DFT results

formula; symmetry; case; method; remark; result
LuSc3N2O3; Cm, No. 8; -; r²SCAN; -; energy of formation -2.9 eV per atom
PtPd2Li; P4/mmm; -; GGA-PBEsol; -; "elastic constant C13 147.6 GPa; elastic constant C33 232.6 GPa; elastic constant C44 97.80 GPa; Drude plasma energy (mean over directions) 5.833 eV; Drude plasma energy (in the basal plane) 5.541 eV; Drude plasma energy (along c) 6.377 eV"
Sc2InGaN4; Amm2, No. 38; uniaxial [100] strain of -2.4%; PBE0; -; calculated smallest direct gap 3.748 eV
BaVNiSb2; I-4m2, No. 119; -; GGA-PBEsol; -; energy of formation -0.4 eV per atom
TiPd2O6; P-31m, No. 162; -; vdW-DF-cx; doubtful; hole mass (harmonic mean over directions) 1.047 m_e
RhPdNi2Ge2; P4mm, No. 99; -; GGA-PBEsol; -; energy of formation -0.5 eV per atom
In2Ga3P4As; R3m, No. 160; -; r2SCAN-L; -; hole mass (harmonic mean over directions) 0.214 m_e
CaIn2As2; R-3m, No. 166; -; GW (G0W0 from r2SCAN); -; calculated smallest direct gap 0.480 eV
HfAuCl6; P-1, No. 2; -; DFT-LDA; without LO-TO splitting; top optical phonon 357 cm⁻¹
LaSc2Cu; P4mm, No. 99; -; SevenNet-l3i5 (machine-learned potential); -; energy of formation -0.1 eV per atom
ZnGa2Se2S2; C2, No. 5; -; r2SCAN+D4; -; energy of formation -0.9 eV per atom
L12 PtNi3; Pm-3m; +2% biaxial strain in the (110) plane; HSE; -; calculated band gap 0.0 eV
Ga2BiSbSe8; Cmmm, No. 65; -; r²SCAN; -; "density 5.758 g/cm³; mean distance to the nearest neighbour 2.618 Å; lattice constant a 8.842 Å; lattice constant b 9.081 Å; lattice constant c 7.915 Å; mean distance from the Se site to its 3 nearest neighbours 2.673 Å"
Ti2NbMg; P4/mmm, No. 123; -; PET-OMat-S (machine-learned potential); -; volume 19 Å³ per atom
Cs2TlVSe4; I-42m, No. 121; pressure: 2 GPa; evGW0@PBEsol; -; calculated smallest direct gap 3.282 eV
Y4GaN5; C2/m, No. 12; -; HSE; -; calculated smallest direct gap 2.172 eV
perovskite Ti3AlC; -; -; GAM; -; energy of formation -0.4 eV per atom
NbAuAl2; P4/mmm, No. 123; -; rev-vdW-DF2; without LO-TO splitting; top optical phonon 280 cm⁻¹
CdZnSSe; Pmm2; -; SG4; doubtful; static permittivity 10
Ba2Cu3O5; Cmmm; -; MACE-MPA-0 (machine-learned potential); without LO-TO splitting; top optical phonon 515 cm⁻¹
RbZn4P2As; P4/mmm, No. 123; -; GGA-PBEsol; -; lowest optical phonon at the zone centre (negative if imaginary) -60.57 cm⁻¹
YCuO3; R-3c, No. 167; -; MACE-MPA-0 (machine-learned potential); doubtful: the cell is unstable against strain in DFT; "elastic constant C11 139.4 GPa; elastic constant C12 303.7 GPa; elastic constant C13 114.7 GPa; elastic constant C33 241.1 GPa; elastic constant C44 44.80 GPa"
CuBiZrS4; Imma, No. 74; pressure: 0.5 GPa; GGA-PBEsol; -; lowest optical phonon at the zone centre (negative if imaginary) 38.39 cm⁻¹
GaGeO3; P-31m, No. 162; -; HLE16; doubtful; hole mass (harmonic mean over directions) 0.613 m_e
MoWTi2Si4; Pmm2, No. 25; -; PBEsol+DMFT; -; "largest lasting moment of a d shell in the paramagnet 0.116 μB; largest instantaneous moment of a d shell 1.730 μB; mass enhancement of the quasiparticles 1.108"
MnHgS2; Pmc2_1, No. 26; -; HSE03; not the ground state; net moment 1.2 μB per atom
Li2HgGeS2Te2; C2, No. 5; -; GGA-PBEsol; -; lowest optical phonon at the zone centre (negative if imaginary) 40.33 cm⁻¹
LiAsF6; Fm-3m, No. 225; using the LiPF6 cell parameters; PET-MAD-S 1.6 (machine-learned potential); -; lowest optical phonon at the zone centre (negative if imaginary) -112.7 cm⁻¹
Cd2SnGeAs4; I-42m; -; PET-MAD-S 1.6 (machine-learned potential); -; "lowest optical phonon at the zone centre (negative if imaginary) 53.83 cm⁻¹; mean lattice thermal conductivity at 300 K 8.539 W/(m K); lattice thermal conductivity across the c axis at 300 K 9.062 W/(m K); lattice thermal conductivity along the c axis at 300 K 7.493 W/(m K); mean lattice thermal conductivity at 300 K with a single isotope of each element 8.698 W/(m K)"
VS; Pnma, No. 62; +1% (001) biaxial strain, out-of-plane dimension fixed; HSE; -; "density of states within about 0.2 eV of the Fermi level 0.356 states/eV per atom; energy relative to the unstrained cell 2.502 meV/atom; mean in-plane stress, positive in tension 2.859 GPa"
MgGeP2O8; C2/m, No. 12; -; r²SCAN; -; "lattice constant a 7.676 Å; lattice constant b 5.141 Å; lattice constant c 6.362 Å; density 3.795 g/cm³; mean distance to the nearest neighbour 1.591 Å; β of the conventional cell 91.11 °"
LaVO4; P4/nbm, No. 125; pressure: 3 GPa; HSE; -; calculated smallest direct gap 4.106 eV